Calculated properties

ωB97X-D3(BJ) predicts that the gas-phase abstraction Ta(CH3O)5 + F → Ta(CH3O)4(HCHO) + HF has a reaction entropy change ΔS at 298 K and a pressure of 1 bar of 22.6 J/(mol K) and a ZPE contribution to the enthalpy of reaction of -13.7 kJ/mol.

ωB97X-D3(BJ) predicts that the gas-phase formation of Zr(C2H5)2F2 and Zn(C2H5)F from Zr(C2H5)F3 and Zn(C2H5)2 via ligand exchange has a reaction entropy change ΔS at 298 K and a pressure of 1 bar of -0.1 J/(mol K) and a ZPE contribution to the enthalpy of reaction of -2.5 kJ/mol.

ωB97X-D3(BJ) gives the gas-phase protolysis MoHCp2F + HF → MoCp2F2 + H2 a reaction entropy change ΔS at 298 K and a pressure of 1 bar of -28.7 J/(mol K) and a ZPE contribution to the enthalpy of reaction of -12.9 kJ/mol.

ωB97X-D3(BJ) predicts that the gas-phase ligand exchange W(CH3)6 + AlH3 → WH(CH3)5 + AlH2(CH3) has a reaction entropy change ΔS at 298 K and a pressure of 1 bar of 42.9 J/(mol K) and a ZPE contribution to the enthalpy of reaction of 1.0 kJ/mol.

ωB97X-D3(BJ) gives the gas-phase ligand exchange Cu(iPr-amd) + SiH3N(CH3)2 → Cu(N(CH3)2) + SiH3N(C(CH3)(NCH(CH3)2))(CH(CH3)2) (iPr-amd: N,N'-diisopropylacetamidinate) a reaction entropy change ΔS at 298 K and a pressure of 1 bar of -2.9 J/(mol K).

ωB97X-D3(BJ) predicts that the bimolecular gas-phase abstraction step NH2 + Ta(CH3)3Cl2 → NH3 + Ta(CH2)(CH3)2Cl2 has a reaction entropy change ΔS at 298 K and a pressure of 1 bar of 14.5 J/(mol K) and a ZPE contribution to the enthalpy of reaction of 5.4 kJ/mol.

ωB97X-D3(BJ) gives the gas-phase protolysis SiH(N(CH3)2)3 + HCl → SiHCl(N(CH3)2)2 + HN(CH3)2 a reaction entropy change ΔS at 298 K and a pressure of 1 bar of 37.8 J/(mol K) and a ZPE contribution to the enthalpy of reaction of 13.7 kJ/mol.

ωB97X-D3(BJ) predicts that the vapor-phase conversion of Mo(CH2CHCH2)4 and SiH3N(CH3)2 into Mo(CH2CHCH2)3(N(CH3)2) and SiH3CH2CHCH2 via exchange of ligands has a reaction entropy change ΔS at 298 K and a pressure of 1 bar of 41.1 J/(mol K) and a ZPE contribution to the enthalpy of reaction of -8.0 kJ/mol.

ωB97X-D3(BJ) gives the gas-phase reaction Zr(N(CH3)2)4 + HCOOH → Zr(N(CH3)2)3(HCOO) + HN(CH3)2 a reaction entropy change ΔS at 298 K and a pressure of 1 bar of -2.4 J/(mol K) and a ZPE contribution to the enthalpy of reaction of 6.0 kJ/mol.

ωB97X-D3(BJ) gives the gas-phase protolysis MoO2(acac)2 + CH3CH(CH3)OH → MoO2(CH3CH(CH3)O)(acac) + Hacac (Hacac: acetylacetone (enol), acac: acetylacetonate) a reaction entropy change ΔS at 298 K and a pressure of 1 bar of 16.8 J/(mol K) and a ZPE contribution to the enthalpy of reaction of 0.7 kJ/mol.

ωB97X-D3(BJ) gives the gas-phase abstraction Al(N(CH3)2)3 + NH2 → Al(CH3NCH2)(N(CH3)2)2 + NH3 a reaction entropy change ΔS at 298 K and a pressure of 1 bar of 20.3 J/(mol K) and a ZPE contribution to the enthalpy of reaction of 3.4 kJ/mol.

ωB97X-D3(BJ) gives the gas-phase proton-transfer reaction TiBr3Cl + HCl → TiBr2Cl2 + HBr a reaction entropy change ΔS at 298 K and a pressure of 1 bar of 6.4 J/(mol K) and a ZPE contribution to the enthalpy of reaction of -0.7 kJ/mol.

ωB97X-D3(BJ) gives the gas-phase reaction of tetracarbonyl(cyclopentadienyl)tantalum with HI to form TaI(CO)4 and cyclopentadiene a reaction entropy change ΔS at 298 K and a pressure of 1 bar of 21.7 J/(mol K) and a ZPE contribution to the enthalpy of reaction of 9.3 kJ/mol.

ωB97X-D3(BJ) gives the gas-phase reaction of SnCl4 with (CH3)3CNH2 to form Sn((CH3)3CNH)Cl3 by proton transfer and HCl elimination a reaction entropy change ΔS at 298 K and a pressure of 1 bar of -14.1 J/(mol K) and a ZPE contribution to the enthalpy of reaction of -12.3 kJ/mol.

ωB97X-D3(BJ) predicts that the gas-phase protolysis W((CH3)3CN)2(N(CH3)2)2 + HCOOH → W((CH3)3CN)2(N(CH3)2)(HCOO) + HN(CH3)2 has a reaction entropy change ΔS at 298 K and a pressure of 1 bar of -5.5 J/(mol K) and a ZPE contribution to the enthalpy of reaction of 4.1 kJ/mol.

ωB97X-D3(BJ) gives the gas-phase ligand exchange SiH(N(CH3)2)3 + GeH4 → SiH2(N(CH3)2)2 + GeH3N(CH3)2 a reaction entropy change ΔS at 298 K and a pressure of 1 bar of 41.0 J/(mol K) and a ZPE contribution to the enthalpy of reaction of 2.5 kJ/mol.

ωB97X-D3(BJ) gives the gas-phase ligand exchange NbH3Cp2 + AlCl3 → NbH2Cp2Cl + AlHCl2 a reaction entropy change ΔS at 298 K and a pressure of 1 bar of 10.9 J/(mol K) and a ZPE contribution to the enthalpy of reaction of -1.1 kJ/mol.

ωB97X-D3(BJ) predicts that the gas-phase proton-transfer reaction GaF3 + CH3OH → Ga(CH3O)F2 + HF has a reaction entropy change ΔS at 298 K and a pressure of 1 bar of -3.1 J/(mol K).

ωB97X-D3(BJ) gives the gas-phase ligand exchange CoCl2 + Al(N(CH3)2)3 → Co(N(CH3)2)Cl + Al(N(CH3)2)2Cl a reaction entropy change ΔS at 298 K and a pressure of 1 bar of 46.1 J/(mol K) and a ZPE contribution to the enthalpy of reaction of -1.8 kJ/mol.

ωB97X-D3(BJ) gives the gas-phase ligand exchange Pt(MeCp)(CH3)3 + Al(CH3)3 → Pt(CH3)4 + Al(MeCp)(CH3)2 a reaction entropy change ΔS at 298 K and a pressure of 1 bar of 11.3 J/(mol K).

ωB97X-D3(BJ) predicts that the gas-phase proton-transfer reaction TaH3Br2 + H2 → TaH4Br + HBr has a reaction entropy change ΔS at 298 K and a pressure of 1 bar of 28.8 J/(mol K) and a ZPE contribution to the enthalpy of reaction of -0.5 kJ/mol.

ωB97X-D3(BJ) predicts that the gas-phase formation of BH3 and SiH3CH3 from BH2CH3 and SiH4 via ligand exchange has a reaction entropy change ΔS at 298 K and a pressure of 1 bar of -8.8 J/(mol K) and a ZPE contribution to the enthalpy of reaction of 0.7 kJ/mol.

ωB97X-D3(BJ) gives the gas-phase protolysis Rh(EtCp)(cod) + HCOOH → Rh(HCOO)(cod) + EtCpH (EtCpH: 1-ethylcyclopentadiene, cod: 1,5-cyclooctadiene) a reaction entropy change ΔS at 298 K and a pressure of 1 bar of 21.4 J/(mol K) and a ZPE contribution to the enthalpy of reaction of -3.2 kJ/mol.

ωB97X-D3(BJ) predicts that the gas-phase ligand exchange Ru(CH2CHCH2)2(cod) + SiH3N(CH3)2 → Ru(CH2CHCH2)(N(CH3)2)(cod) + SiH3CH2CHCH2 (cod: 1,5-cyclooctadiene) has a reaction entropy change ΔS at 298 K and a pressure of 1 bar of 23.9 J/(mol K) and a ZPE contribution to the enthalpy of reaction of -10.0 kJ/mol.